Calculated properties

With HSE06 on r2SCAN geometries, we obtain for an O atom (bonded to 1 In and 2 Ga; 3.80 Å from the defect) at an O vacancy (charge 0; the missing O was bonded to 3 In and 1 Ga; nearest metals In at 1.7 Å, In at 2.2 Å, Ga at 2.2 Å, In at 2.3 Å and Ga at 3.5 Å) in amorphous InGaZnO4 (a-InGaZnO4) (remark: such values missed their lab check; a learned potential made the glass; it may ionize in a larger cell) a C_Q (e²qQ/h) of ¹⁷O of 5.49 MHz.